Relaxed structures from a DFT study of Zn on Si's site near the interface of amorphous SiO2 on amorphous InGaZnO4

They can include metastable forms and reference structures, such as a clean host or a free molecule. Learned potentials proposed many of the starting structures, and made any amorphous part.

A periodic cell (Ga20In20O150Si34Zn21, net moment 2 μB), relaxed in r2SCAN:
245
Lattice="11 0 0 0 11 0 0 0 26.3236" pbc="T T T"
O 6.329 4.221 0.14
Si 9.385 9.954 0.108
O 4.53 2.229 0.174
O 9.822 0.451 0.27
O 7.081 1.661 0.257
O 7.722 9.685 0.361
Zn 9.092 2.128 0.49
In 4.85 5.697 0.549
O 1.438 7.689 0.489
Zn 0.28 5.982 0.722
Ga 6.445 0.024 0.751
O 6.587 7.005 0.805
O 1.858 2.829 1.079
O 9.354 6.117 1.062
O 2.974 10.765 1.057
O 10.013 8.996 1.265
In 8.344 7.688 1.834
O 9.02 3.169 2.134
Ga 0.762 8.68 2.057
In 1.935 1.142 2.263
Zn 2.541 4.111 2.387
O 0.783 4.963 2.401
O 5.87 10.786 2.45
O 4.124 5.36 2.499
Zn 4.217 9.632 2.526
O 2.529 8.546 2.895
Ga 10.553 3.66 2.962
O 0.7 10.414 3.03
O 5.899 2.878 3.053
O 10.853 7.529 3.232
Zn 7.75 2.496 3.381
O 0.456 2.157 3.531
O 3.386 0.042 3.639
O 3.098 2.667 3.582
O 7.959 8.582 3.63
Ga 5.413 4.55 3.667
Zn 3.545 7.085 3.745
O 6.857 5.656 3.902
Zn 7.205 10.317 3.857
In 4.962 1.315 4.058
O 8.432 0.833 4.159
Zn 0.551 5.966 4.169
O 4.991 8.302 4.201
Ga 2.046 9.943 4.266
In 10.502 0.657 4.637
O 10.12 4.53 4.596
Zn 6.628 7.421 4.843
In 9.713 8.194 4.821
O 2.342 6.133 4.9
Ga 2.405 2.205 5.238
O 6.062 10.964 5.301
O 4.657 4.595 5.375
O 1.575 0.576 5.511
O 7.122 3.12 5.525
In 8.159 4.964 5.455
O 2.521 9.014 5.744
O 10.514 9.835 5.673
O 8.382 6.995 5.851
Zn 4.892 9.349 5.926
O 4.138 1.931 5.977
O 0.062 6.979 6.1
In 7.792 1.239 6.336
O 9.95 1.847 6.321
O 1.739 3.586 6.332
Ga 3.069 5 6.259
Zn 10.71 3.641 6.355
Ga 1.762 7.542 6.54
Ga 5.499 3.5 6.687
O 6.081 7.98 6.939
O 9.316 4.795 7.307
In 1.931 10.485 7.329
O 2.9 6.397 7.43
O 8.118 10.46 7.356
O 6.042 1.845 7.622
O 6.516 4.917 7.581
Ga 9.939 6.596 7.565
Zn 9.979 9.82 7.566
O 4.155 10.159 7.573
Ga 4.418 0.979 7.691
Ga 7.44 8.822 7.85
O 3.915 3.938 7.875
O 1.444 8.601 8.195
O 2.657 1.277 8.255
Zn 5.593 6.605 8.325
O 9.148 8.121 8.255
Zn 10.239 1.638 8.354
Ga 2.283 3.062 8.411
O 8.386 2.238 8.46
O 0.207 10.98 8.467
Ga 7.863 4.05 8.6
O 0.443 3.223 8.757
O 0.299 6.115 8.797
Ga 6.723 1.521 9.413
In 2.224 6.953 9.405
O 4.294 7.623 9.458
O 6.805 9.144 9.572
O 4.959 0.72 9.695
Ga 10.7 4.639 9.7
In 4.712 9.605 9.737
Zn 4.736 4.106 9.811
O 6.527 3.352 9.914
O 8.872 4.892 9.931
Zn 0.827 9.636 9.998
O 3.035 3.06 10.211
O 6.275 6.16 10.397
O 3.438 5.564 10.576
O 2.775 10.118 10.699
O 7.609 0.751 10.827
In 3.056 1.135 10.919
In 8.297 9.723 10.884
O 10.26 10.371 10.888
O 1.335 8.005 11.079
Ga 7.893 5.858 11.224
O 0.482 4.978 11.342
Ga 4.756 6.736 11.283
O 9.743 2.551 11.439
Zn 2.309 4.268 11.529
O 8.977 7.266 11.686
In 7.718 2.671 11.816
Ga 10.546 0.932 11.864
O 1.24 1.636 11.973
O 4.755 8.527 11.969
O 5.688 2.527 12.321
In 0.118 6.913 12.369
O 7.604 4.649 12.59
Zn 10.539 3.868 12.661
In 2.683 8.949 12.677
O 7.588 9.513 12.825
O 3.574 1.101 12.995
O 4.571 5.73 13.034
O 9.906 0.084 13.444
O 2.194 6.883 13.351
Si 5.075 1.528 13.478
O 2.456 4.178 13.453
Zn 8.522 7.921 13.525
Ga 5.765 9.197 13.459
O 5.916 0.141 13.608
O 10.411 8.422 13.707
O 1.373 10.197 13.701
O 10.348 5.517 13.757
Zn 7.891 0.214 13.851
In 5.929 4.207 13.875
Si 3.121 5.642 13.855
In 1.904 2.033 14
O 8.204 2.133 14.044
Si 10.852 9.918 14.134
O 10.85 2.693 14.153
O 6.642 7.718 14.304
O 4.091 9.192 14.434
O 5.037 2.512 14.733
Si 9.463 2.583 14.998
Si 9.793 5.489 15.276
O 3.439 5.679 15.439
O 8.664 6.675 15.396
O 6.378 5.286 15.498
O 9.108 4.059 15.574
Si 7.008 6.727 15.553
O 10.472 10.08 15.718
O 2.007 1.985 15.997
Si 4.078 9.66 16.001
O 9.742 1.599 16.249
O 5.435 10.516 16.204
O 10.98 5.731 16.336
O 7.95 10.79 16.293
O 2.794 10.525 16.402
Si 9.548 0.044 16.621
O 4.457 3.726 16.924
Si 3.643 5.094 16.938
O 6.638 7.436 16.95
O 4.184 8.423 17.018
Si 6.569 0.165 17.124
Si 2.479 0.958 17.12
O 6.332 1.755 17.285
O 2.171 4.842 17.571
Si 4.997 2.528 17.83
Si 0.666 5.393 17.75
Si 5.254 7.492 17.791
O 3.809 1.432 17.941
O 4.484 6.087 17.907
O 9.873 10.775 18.166
O 1.344 0.709 18.252
O 10.795 4.328 18.602
O 0.729 6.781 18.576
O 6.628 10.505 18.596
Si 10.994 0.507 19.092
O 5.753 8.084 19.217
O 5.414 3.171 19.262
O 10.352 1.915 19.531
O 2.745 8.141 19.617
Si 5.99 9.601 19.766
Si 10.614 3.44 19.935
Si 1.481 7.171 19.934
O 4.491 10.089 20.187
O 0.237 10.626 20.408
Si 4.953 3.832 20.646
O 5.114 5.446 20.744
O 2.012 5.864 20.724
O 9.374 3.969 20.837
Si 3.499 8.97 20.799
O 0.893 3.509 20.913
O 3.387 3.547 20.872
O 0.476 8.027 20.866
O 6.903 9.662 21.082
Si 2.128 4.397 21.395
Si 0.767 9.52 21.443
O 4.316 7.886 21.677
O 2.361 9.695 21.687
O 5.8 3.159 21.828
Si 5.166 6.545 21.93
O 6.725 6.9 22.101
Si 9.13 3.821 22.427
Si 6.937 10.198 22.623
O 6.288 0.687 22.666
O 8.167 2.564 22.73
Si 6.589 2.248 22.873
O 9.098 7.789 22.904
O 0.017 9.644 22.853
O 2.283 4.62 23.009
O 8.471 5.183 22.99
O 8.512 10.377 22.995
Si 7.936 6.694 23.12
O 10.509 3.654 23.25
O 4.575 5.914 23.323
Si 9.577 9.253 23.433
O 6.249 9.195 23.656
Si 3.143 5.543 24.032
O 6.097 2.712 24.344
O 2.368 6.933 24.387
O 7.418 6.734 24.672
Si 10.786 3.81 24.845
O 3.386 1.024 24.96
O 9.702 9.209 25.038
O 0.833 2.582 25.168
O 2.737 9.447 25.155
O 0.364 5.198 25.34
O 3.499 4.732 25.417
In 6.15 8.343 25.489
O 9.286 3.593 25.551
Zn 2.725 2.816 25.675
Si 2.599 7.907 25.66
Si 5.97 2.699 25.937
Si 3.535 10.671 25.876
In 8.111 5.279 26.03
O 5.131 10.234 26.04
O 4.126 7.55 26.215

A periodic cell (Ga20In20O150Si34Zn21, charge +1, net moment 1 μB), relaxed in r2SCAN:
245
Lattice="11 0 0 0 11 0 0 0 26.3236" pbc="T T T"
O 6.338 4.223 0.137
Si 9.399 9.947 0.096
O 4.543 2.231 0.17
O 9.847 0.441 0.25
O 7.097 1.67 0.268
Zn 9.128 2.123 0.429
O 7.734 9.687 0.358
In 4.861 5.7 0.547
O 1.447 7.695 0.493
Ga 6.459 0.027 0.749
Zn 0.284 5.991 0.726
O 6.596 7.008 0.803
O 1.851 2.823 1.086
O 9.359 6.114 1.071
O 2.991 10.761 1.06
O 10.021 8.996 1.264
In 8.347 7.695 1.827
O 9.093 3.131 2.105
Ga 0.769 8.687 2.053
In 1.95 1.14 2.261
Zn 2.567 4.112 2.367
O 0.808 4.968 2.404
O 4.139 5.366 2.503
Zn 4.212 9.655 2.503
O 5.877 10.797 2.45
O 2.537 8.557 2.9
Ga 10.599 3.65 2.96
O 0.702 10.426 3.037
O 5.931 2.882 3.073
O 10.864 7.538 3.233
Zn 7.771 2.45 3.268
O 3.389 0.053 3.648
O 0.516 2.175 3.6
O 3.137 2.681 3.579
O 7.959 8.58 3.635
Ga 5.421 4.553 3.674
Zn 3.559 7.093 3.74
O 6.866 5.66 3.896
Zn 7.201 10.315 3.854
In 4.964 1.329 4.067
O 8.431 0.842 4.15
Zn 0.563 5.974 4.159
O 5 8.306 4.221
Ga 2.053 9.945 4.266
In 10.499 0.664 4.648
O 10.142 4.521 4.592
Zn 6.636 7.418 4.849
In 9.715 8.196 4.814
O 2.346 6.155 4.908
Ga 2.376 2.212 5.203
O 6.071 10.979 5.311
O 4.662 4.614 5.383
In 8.188 4.943 5.403
O 1.569 0.576 5.527
O 7.1 3.146 5.591
O 10.467 9.849 5.687
O 2.514 9.024 5.753
O 8.399 6.971 5.856
Zn 4.889 9.356 5.929
O 4.113 1.936 5.984
O 0.058 6.986 6.094
In 7.763 1.243 6.325
O 9.917 1.851 6.337
O 1.733 3.586 6.334
Ga 3.065 5.005 6.253
Zn 10.701 3.64 6.366
Ga 1.76 7.539 6.529
Ga 5.495 3.516 6.699
O 6.088 8.001 6.95
O 9.283 4.79 7.308
In 1.92 10.489 7.332
O 2.899 6.402 7.434
O 8.094 10.512 7.43
Ga 9.895 6.608 7.529
Zn 9.956 9.837 7.577
O 4.154 10.174 7.58
Ga 4.402 0.996 7.676
O 6.024 1.856 7.656
O 6.453 4.915 7.679
O 3.892 3.938 7.871
Ga 7.426 8.854 7.878
O 1.435 8.608 8.198
O 2.65 1.273 8.303
Zn 5.565 6.628 8.312
O 9.127 8.133 8.256
Zn 10.211 1.64 8.357
Ga 2.26 3.069 8.387
O 8.365 2.252 8.524
O 0.198 10.99 8.478
Ga 7.85 4.06 8.607
O 0.422 3.231 8.744
O 0.266 6.135 8.777
Ga 6.711 1.517 9.436
In 2.197 6.958 9.393
O 4.277 7.645 9.46
O 6.784 9.159 9.604
O 4.947 0.729 9.736
Ga 10.688 4.657 9.679
In 4.693 9.626 9.733
Zn 4.717 4.135 9.765
O 8.858 4.899 9.94
O 6.491 3.333 10.003
Zn 0.796 9.624 9.983
O 3.013 3.083 10.203
O 6.266 6.185 10.409
O 3.426 5.585 10.566
O 2.754 10.113 10.705
In 2.994 1.137 10.833
O 7.558 0.772 10.911
In 8.264 9.717 10.924
O 10.22 10.362 10.877
O 1.324 8.012 11.084
Ga 7.9 5.92 11.19
Ga 4.735 6.773 11.249
O 0.471 4.998 11.326
O 9.764 2.567 11.43
Zn 2.302 4.289 11.516
O 8.963 7.328 11.686
Ga 10.514 0.921 11.835
In 7.756 2.712 11.809
O 1.215 1.605 11.945
O 4.743 8.54 11.986
In 0.112 6.924 12.367
O 5.696 2.632 12.47
O 7.652 4.698 12.566
Zn 10.565 3.884 12.656
In 2.666 8.957 12.674
O 7.56 9.523 12.881
O 3.563 1.129 12.954
O 4.548 5.758 13.017
O 9.902 0.096 13.439
O 2.439 4.17 13.438
O 2.178 6.886 13.365
Si 5.04 1.485 13.465
Ga 5.749 9.16 13.491
Zn 8.533 7.938 13.555
O 5.892 0.152 13.66
O 10.422 8.441 13.708
O 1.377 10.236 13.716
In 5.998 4.411 13.817
O 10.343 5.532 13.751
Si 3.097 5.632 13.848
Zn 7.891 0.222 13.879
In 1.832 1.968 13.957
O 8.19 2.15 14.025
Si 10.852 9.939 14.139
O 10.836 2.706 14.155
O 6.649 7.683 14.328
O 4.078 9.176 14.449
O 5.079 2.635 14.635
Si 9.442 2.596 14.992
Si 9.817 5.491 15.281
O 3.471 5.64 15.42
O 8.7 6.691 15.425
O 6.42 5.282 15.547
O 9.095 4.074 15.561
Si 7.049 6.733 15.601
O 10.467 10.098 15.718
O 2.125 1.925 15.93
Si 4.063 9.602 16.032
O 9.711 1.606 16.237
O 5.412 10.479 16.22
O 0.022 5.689 16.325
O 7.932 10.782 16.268
O 2.778 10.45 16.465
Si 9.528 0.05 16.619
O 4.473 3.646 16.852
Si 3.672 5.04 16.914
O 6.67 7.434 16.992
O 4.195 8.345 17.015
Si 6.558 0.12 17.132
Si 2.474 0.917 17.117
O 6.3 1.711 17.277
O 2.206 4.789 17.554
Si 0.703 5.354 17.747
Si 4.979 2.49 17.85
Si 5.27 7.44 17.816
O 4.539 6.007 17.886
O 3.785 1.404 17.966
O 1.282 0.743 18.194
O 9.831 10.783 18.164
O 10.827 4.292 18.593
O 0.771 6.745 18.56
O 6.639 10.453 18.592
Si 10.965 0.507 19.085
O 5.384 3.185 19.248
O 5.745 8.042 19.241
O 10.326 1.904 19.552
O 2.765 8.108 19.618
Si 5.995 9.565 19.778
Si 10.622 3.428 19.942
Si 1.497 7.144 19.932
O 4.498 10.066 20.181
O 0.249 10.603 20.371
Si 4.952 3.829 20.658
O 5.101 5.443 20.745
O 2.013 5.836 20.728
O 9.389 3.988 20.832
O 0.482 8.009 20.844
Si 3.502 8.953 20.802
O 0.904 3.477 20.915
O 3.396 3.524 20.907
O 6.913 9.645 21.086
Si 2.129 4.375 21.413
Si 0.766 9.503 21.422
O 4.311 7.879 21.696
O 2.357 9.686 21.671
O 5.838 3.158 21.809
Si 5.161 6.536 21.94
O 6.72 6.893 22.1
Si 9.138 3.829 22.422
O 6.301 0.687 22.65
Si 6.941 10.195 22.625
O 8.192 2.558 22.724
O 0.013 9.636 22.827
Si 6.613 2.244 22.866
O 9.097 7.784 22.89
O 2.276 4.611 23.025
O 8.464 5.178 22.992
O 8.513 10.372 23.005
Si 7.935 6.692 23.115
O 10.525 3.679 23.238
O 4.575 5.896 23.329
Si 9.581 9.243 23.425
O 6.24 9.198 23.654
Si 3.141 5.538 24.043
O 6.119 2.704 24.339
O 2.375 6.933 24.391
O 7.421 6.741 24.669
Si 10.796 3.827 24.833
O 3.389 1.029 24.967
O 9.715 9.191 25.03
O 0.831 2.588 25.161
O 2.746 9.45 25.156
O 0.388 5.199 25.349
O 3.499 4.731 25.431
O 9.292 3.612 25.529
In 6.153 8.346 25.485
Zn 2.726 2.816 25.681
Si 2.607 7.91 25.661
Si 5.983 2.701 25.931
Si 3.547 10.672 25.874
In 8.116 5.292 26.026
O 5.143 10.239 26.041
O 4.133 7.554 26.22

A periodic cell (Ga20In20O150Si34Zn21), relaxed in r2SCAN:
245
Lattice="11 0 0 0 11 0 0 0 26.3236" pbc="T T T"
O 6.423 4.304 0.096
Si 9.357 9.966 0.134
O 7.022 1.709 0.295
O 4.5 2.485 0.34
O 7.687 9.748 0.306
O 9.827 0.449 0.366
In 4.876 5.717 0.529
O 1.395 7.685 0.455
Zn 9.046 2.104 0.568
Ga 6.395 0.051 0.712
Zn 0.283 5.96 0.707
O 6.474 7.147 0.872
O 2.847 10.848 0.915
O 9.346 6.094 0.986
O 1.852 2.912 1.057
O 9.948 8.962 1.275
In 8.289 7.624 1.803
Ga 0.74 8.664 2.02
In 1.877 1.176 2.227
O 8.966 3.209 2.161
Zn 4.066 9.763 2.194
Zn 2.594 4.126 2.351
O 0.799 4.944 2.387
O 5.815 10.746 2.406
O 4.152 5.363 2.493
O 2.587 8.556 2.813
Ga 10.531 3.667 2.946
O 0.694 10.368 3.01
O 5.886 2.848 3.065
O 10.902 7.494 3.216
O 0.376 2.11 3.43
Zn 7.738 2.472 3.413
O 3.352 0.069 3.521
O 3.051 2.678 3.577
O 7.972 8.536 3.613
Ga 5.432 4.538 3.656
Zn 3.596 7.118 3.729
Zn 7.155 10.247 3.814
O 6.904 5.61 3.89
In 4.954 1.266 4.031
O 8.408 0.777 4.137
Zn 0.593 5.943 4.171
Ga 2.085 9.925 4.201
O 5.039 8.198 4.363
In 10.49 0.626 4.605
O 10.164 4.516 4.599
In 9.732 8.17 4.782
O 2.378 6.143 4.885
Zn 6.673 7.362 4.886
Ga 2.428 2.197 5.246
O 6.065 10.93 5.286
O 4.679 4.568 5.367
In 8.195 4.924 5.448
O 1.573 0.576 5.465
O 7.149 3.088 5.516
O 2.494 9.021 5.707
O 10.46 9.827 5.668
O 8.421 6.959 5.846
O 4.153 1.894 5.953
Zn 4.927 9.294 5.973
O 0.081 6.973 6.081
Ga 3.099 5.002 6.245
In 7.785 1.185 6.307
O 9.949 1.827 6.297
O 1.759 3.584 6.33
Zn 10.73 3.616 6.366
Ga 1.783 7.533 6.519
Ga 5.523 3.483 6.68
O 6.131 7.955 7.024
O 9.339 4.776 7.305
In 1.929 10.479 7.289
O 2.915 6.393 7.422
O 8.109 10.48 7.444
Ga 9.949 6.588 7.539
O 6.054 1.823 7.607
O 6.536 4.891 7.577
Zn 9.978 9.809 7.561
O 4.159 10.137 7.57
Ga 4.429 0.957 7.684
O 3.933 3.92 7.864
Ga 7.464 8.82 7.922
O 2.663 1.266 8.22
O 1.464 8.598 8.178
Zn 10.239 1.621 8.337
O 9.175 8.109 8.261
Ga 2.293 3.051 8.395
Zn 5.632 6.587 8.37
O 8.4 2.229 8.463
O 0.217 10.971 8.451
Ga 7.877 4.035 8.599
O 0.448 3.211 8.743
O 0.311 6.106 8.779
Ga 6.745 1.501 9.398
In 2.229 6.947 9.395
O 4.294 7.617 9.479
O 6.817 9.123 9.639
O 4.967 0.709 9.683
Ga 10.707 4.635 9.686
In 4.719 9.596 9.748
Zn 4.741 4.089 9.803
O 6.535 3.331 9.911
O 8.877 4.894 9.925
Zn 0.838 9.633 9.982
O 3.035 3.047 10.199
O 6.272 6.144 10.402
O 3.442 5.549 10.572
O 2.781 10.117 10.705
O 7.609 0.746 10.836
In 3.063 1.131 10.924
In 8.315 9.726 10.927
O 10.276 10.378 10.883
O 1.336 8.003 11.072
Ga 7.899 5.856 11.222
O 0.479 4.977 11.335
Ga 4.75 6.729 11.289
O 9.744 2.552 11.443
Zn 2.305 4.258 11.519
O 8.973 7.269 11.696
In 7.716 2.667 11.814
Ga 10.554 0.937 11.867
O 1.246 1.643 11.974
O 4.753 8.521 11.986
O 5.686 2.53 12.329
In 0.12 6.915 12.367
O 7.609 4.647 12.588
Zn 10.534 3.875 12.66
In 2.683 8.95 12.683
O 7.596 9.512 12.864
O 3.575 1.103 13
O 4.568 5.727 13.041
O 9.908 0.084 13.442
O 2.45 4.178 13.446
O 2.194 6.883 13.351
Si 5.075 1.528 13.485
Zn 8.522 7.91 13.546
Ga 5.761 9.196 13.476
O 5.915 0.143 13.614
O 10.414 8.423 13.71
O 1.374 10.199 13.708
O 10.353 5.523 13.763
Zn 7.89 0.215 13.88
In 5.933 4.21 13.874
Si 3.115 5.638 13.858
In 1.905 2.042 14
O 8.202 2.133 14.048
Si 10.852 9.921 14.139
O 10.849 2.698 14.15
O 6.626 7.707 14.311
O 4.085 9.206 14.449
O 5.036 2.518 14.737
Si 9.463 2.587 14.997
Si 9.79 5.492 15.28
O 3.424 5.669 15.445
O 8.655 6.677 15.394
O 6.378 5.276 15.505
O 9.104 4.062 15.572
Si 6.997 6.721 15.56
O 10.467 10.085 15.723
O 2.03 2.007 15.995
Si 4.073 9.677 16.016
O 9.747 1.607 16.249
O 5.434 10.53 16.214
O 7.952 10.801 16.303
O 10.965 5.735 16.353
O 2.791 10.543 16.425
Si 9.553 0.054 16.631
O 4.454 3.736 16.947
Si 3.623 5.095 16.952
O 6.626 7.427 16.957
O 4.182 8.439 17.031
Si 6.569 0.176 17.135
Si 2.482 0.985 17.131
O 6.335 1.766 17.293
O 2.15 4.837 17.583
Si 5.004 2.539 17.85
Si 0.651 5.408 17.771
Si 5.244 7.499 17.802
O 4.46 6.1 17.914
O 3.814 1.445 17.959
O 9.881 10.799 18.178
O 1.33 0.774 18.253
O 10.76 4.378 18.647
O 0.74 6.809 18.569
O 6.631 10.514 18.605
Si 10.989 0.555 19.105
O 5.758 8.092 19.222
O 5.438 3.173 19.28
O 10.316 1.952 19.546
O 2.76 8.139 19.637
Si 5.992 9.609 19.776
Si 1.475 7.195 19.939
Si 10.581 3.473 19.973
O 4.494 10.095 20.197
O 0.265 10.68 20.419
Si 4.94 3.84 20.651
O 1.972 5.885 20.743
O 3.363 3.577 20.808
O 5.121 5.452 20.756
O 0.464 8.073 20.845
Si 3.512 8.971 20.818
O 0.872 3.524 20.929
O 9.348 3.997 20.904
O 6.905 9.676 21.094
Si 2.119 4.409 21.39
Si 0.774 9.554 21.444
O 4.353 7.896 21.687
O 2.369 9.692 21.702
O 5.736 3.162 21.867
Si 5.184 6.544 21.948
O 6.757 6.855 22.125
Si 9.126 3.83 22.497
Si 6.932 10.215 22.635
O 6.28 0.7 22.689
O 8.102 2.627 22.811
O 0.015 9.675 22.847
Si 6.526 2.266 22.926
O 9.103 7.818 22.94
O 2.312 4.605 22.998
O 8.506 10.402 23.01
O 8.537 5.206 23.151
Si 7.947 6.726 23.179
O 10.525 3.599 23.265
O 4.586 5.923 23.337
Si 9.584 9.292 23.45
O 6.248 9.195 23.655
Si 3.152 5.527 24.04
O 6.001 2.701 24.395
O 2.341 6.905 24.364
O 7.42 6.778 24.728
O 3.304 1.021 24.808
Si 10.903 3.704 24.847
O 1.012 2.535 25.076
O 9.73 9.268 25.052
O 2.689 9.419 25.09
O 3.517 4.741 25.427
O 0.418 5.122 25.351
In 6.097 8.385 25.503
O 9.411 3.478 25.577
Si 2.566 7.896 25.622
Zn 2.808 2.661 25.724
Si 3.439 10.724 25.72
In 8.246 5.197 25.865
Si 5.929 2.786 25.995
O 5.038 10.267 26.036
O 4.081 7.557 26.2

A periodic cell (Ga20In20O150Si34Zn21, net moment 2 μB), relaxed in r2SCAN:
245
Lattice="11 0 0 0 11 0 0 0 26.3236" pbc="T T T"
Si 9.307 9.951 0.097
O 9.701 0.47 0.197
O 6.346 4.272 0.157
O 7.638 9.693 0.287
O 6.984 1.669 0.354
O 0.626 2.472 0.482
O 4.435 2.496 0.469
O 1.398 7.659 0.471
Zn 8.977 2.113 0.64
In 4.808 5.658 0.558
Zn 0.289 5.966 0.642
Ga 6.357 0 0.712
O 6.591 6.994 0.791
O 2.772 10.91 0.89
O 9.391 6.123 1.079
O 9.933 9.024 1.286
In 8.319 7.639 1.9
Ga 0.725 8.673 2.031
In 1.885 1.214 2.222
O 8.867 3.286 2.163
O 0.819 4.826 2.206
Zn 4.032 9.793 2.156
O 5.808 10.695 2.416
O 4.264 5.441 2.544
O 2.595 8.569 2.809
Ga 10.49 3.695 2.865
Zn 2.572 4.49 2.967
O 0.694 10.358 3.029
O 5.884 2.863 3.098
O 0.255 2.057 3.206
O 10.874 7.505 3.222
O 3.359 0.1 3.504
Zn 7.739 2.478 3.468
O 2.913 2.683 3.501
Ga 5.533 4.577 3.676
O 7.968 8.54 3.697
Zn 3.62 7.162 3.763
Zn 7.157 10.251 3.843
O 6.993 5.656 3.922
In 5.002 1.242 4.033
O 8.416 0.773 4.147
Zn 0.519 5.976 4.207
Ga 2.099 9.946 4.199
O 5.051 8.187 4.433
In 10.502 0.647 4.584
O 10.216 4.498 4.564
O 2.419 5.806 4.564
In 9.755 8.235 4.823
Zn 6.696 7.356 4.988
Ga 2.478 2.204 5.253
O 6.087 10.931 5.324
O 1.58 0.609 5.43
O 4.729 4.593 5.372
O 7.188 3.103 5.525
In 8.264 4.915 5.457
O 2.469 9.033 5.707
O 10.484 9.875 5.731
O 4.192 1.914 5.923
O 8.527 6.946 5.919
Zn 4.952 9.299 6.011
O 0.143 6.979 6.058
Ga 3.108 5.022 6.198
In 7.82 1.203 6.329
O 9.985 1.843 6.282
O 1.797 3.588 6.322
Zn 10.784 3.616 6.373
Ga 5.557 3.517 6.695
Ga 1.707 7.681 6.671
O 6.19 7.95 7.034
O 9.4 4.762 7.314
O 2.885 6.447 7.303
In 1.928 10.557 7.288
Ga 9.927 6.61 7.503
O 8.099 10.523 7.522
O 6.071 1.857 7.613
O 6.588 4.903 7.595
Zn 9.975 9.886 7.626
O 4.154 10.147 7.573
Ga 4.47 0.961 7.686
O 3.956 3.987 7.868
Ga 7.495 8.834 7.956
O 2.708 1.315 8.186
O 9.219 8.148 8.284
O 1.513 8.671 8.261
Zn 10.281 1.673 8.355
Ga 2.342 3.091 8.409
Zn 5.7 6.583 8.4
O 0.254 0.025 8.482
O 8.431 2.23 8.46
Ga 7.913 4.03 8.617
O 0.498 3.254 8.749
O 0.338 6.162 8.752
Ga 6.784 1.485 9.399
In 2.269 6.929 9.41
O 4.317 7.597 9.458
O 5.001 0.699 9.676
Ga 10.74 4.689 9.663
O 6.826 9.085 9.67
Zn 4.789 4.092 9.823
In 4.732 9.584 9.754
O 6.575 3.319 9.926
O 8.909 4.912 9.927
Zn 0.883 9.648 10.028
O 3.089 3.044 10.212
O 6.288 6.12 10.427
O 3.459 5.545 10.592
O 2.818 10.123 10.732
O 7.636 0.728 10.843
In 8.344 9.705 10.934
O 10.305 10.365 10.899
In 3.111 1.135 10.959
O 1.383 7.99 11.093
Ga 7.924 5.845 11.24
O 0.503 4.984 11.328
Ga 4.771 6.713 11.315
O 9.758 2.538 11.45
Zn 2.32 4.241 11.527
O 8.996 7.262 11.707
In 7.729 2.648 11.825
Ga 10.581 0.931 11.871
O 1.274 1.647 11.982
O 4.777 8.503 11.99
O 5.701 2.522 12.352
In 0.148 6.908 12.378
Zn 10.548 3.867 12.648
O 7.634 4.632 12.602
In 2.71 8.932 12.701
O 7.62 9.5 12.874
O 3.595 1.102 13.038
O 4.584 5.713 13.068
O 2.212 6.869 13.388
O 9.937 0.079 13.451
Si 5.098 1.524 13.518
O 2.463 4.165 13.456
Ga 5.791 9.184 13.476
O 5.937 0.134 13.624
Zn 8.546 7.896 13.558
O 10.435 8.412 13.717
O 1.398 10.187 13.716
O 10.359 5.508 13.759
Zn 7.915 0.205 13.867
In 5.959 4.198 13.894
Si 3.131 5.619 13.883
In 1.918 2.041 14.017
O 8.221 2.118 14.06
Si 10.875 9.91 14.142
O 10.867 2.696 14.156
O 6.651 7.698 14.328
O 4.121 9.185 14.452
O 5.071 2.509 14.774
Si 9.484 2.571 15.005
Si 9.803 5.472 15.278
O 8.674 6.66 15.411
O 6.39 5.269 15.529
O 3.433 5.627 15.474
O 9.12 4.044 15.583
Si 7.016 6.711 15.578
O 10.487 10.065 15.726
O 2.054 2.01 16.016
Si 4.106 9.668 16.013
O 5.461 10.526 16.223
O 9.774 1.586 16.255
O 10.99 5.712 16.34
O 7.973 10.785 16.33
O 2.819 10.538 16.393
Si 9.575 0.032 16.635
O 4.468 3.729 17.028
Si 3.628 5.084 16.991
O 6.645 7.417 16.977
O 4.203 8.439 17.041
Si 2.516 0.965 17.125
Si 6.591 0.167 17.152
O 6.365 1.759 17.321
O 2.15 4.846 17.629
Si 0.646 5.418 17.775
Si 5.26 7.496 17.815
Si 5.028 2.509 17.892
O 4.464 6.105 17.939
O 3.845 1.406 17.967
O 1.378 0.711 18.25
O 9.917 10.758 18.179
O 0.71 6.838 18.546
O 6.632 10.508 18.625
O 10.73 4.417 18.669
Si 0.026 0.53 19.084
O 5.762 8.091 19.241
O 5.452 3.088 19.357
O 10.364 1.946 19.456
O 2.724 8.168 19.625
Si 5.985 9.611 19.794
Si 10.539 3.452 19.947
Si 1.43 7.236 19.918
O 4.482 10.091 20.211
O 0.283 10.722 20.443
O 3.263 3.604 20.675
Si 4.861 3.793 20.671
O 1.913 5.926 20.735
O 5.103 5.396 20.773
O 0.422 8.111 20.829
Si 3.492 8.968 20.817
O 9.254 3.825 20.873
O 0.776 3.567 20.971
O 6.887 9.696 21.12
Si 2.059 4.437 21.332
Si 0.758 9.574 21.458
O 4.329 7.866 21.657
O 2.356 9.67 21.728
Si 5.179 6.529 21.926
O 5.46 3.101 21.994
O 6.749 6.835 22.087
Si 9.035 3.771 22.47
Si 6.889 10.215 22.669
O 6.202 0.683 22.751
O 7.894 2.711 22.863
O 2.299 4.588 22.945
O 9.072 7.855 22.872
O 10.979 9.709 22.851
Si 6.352 2.255 23.02
O 8.649 5.248 22.994
Si 7.97 6.709 23.114
O 8.457 10.424 23.066
O 10.387 3.389 23.317
O 4.567 5.932 23.326
Si 9.549 9.298 23.445
O 6.197 9.17 23.657
Si 3.122 5.536 23.977
O 2.311 6.884 24.373
O 5.811 2.624 24.511
O 7.421 6.74 24.649
O 3.146 0.963 24.713
Si 10.577 3.82 24.859
O 9.697 9.196 25.046
O 2.655 9.39 25.121
Zn 3.263 2.73 25.232
O 0.231 5.199 25.215
O 3.449 4.675 25.336
O 0.797 2.664 25.494
In 6.105 8.333 25.492
O 9.169 3.575 25.626
Si 2.56 7.872 25.637
Si 3.369 10.744 25.689
O 4.967 10.268 26.039
Si 5.864 2.741 26.141
In 8.072 5.352 26.087
O 4.087 7.503 26.187
